Computed values

The band of the Mo-Cl stretch of Cl bonded to Mo (mixed with the skeletal bend at Mo bonded to three Cl and two O; one mode per cell) at the reacting site after the step O-MoCl4* + H2O → O-MoCl3(OH)* + HCl (earlier: MoCl5 binds at O-H and loses Cl as HCl) on α-cristobalite SiO2(101) with 4.9 single silanols per nm² (1.6 nm² cell) was studied in rev-vdW-DF2 (remark: the product may have lower forms), where its mean bond length ⟨r⟩ of the stretching bonds equals 2.273 angstrom. Within PBEsol, the band of the Si-P stretch of PH2 bonded to Si (mixed with the motion of the slab's own bonds; one mode per cell) at the reacting site after the step PH3(g) → PH2* + H* (at two bonded surface atoms (bare Si and bare Si)) on otherwise hydrogen-terminated Si(110) surface (A_cell = 1.3 nm²) (remark: the product may have lower forms) is found to have a mean bond length ⟨r⟩ of the stretching bonds of 2.270 angstrom.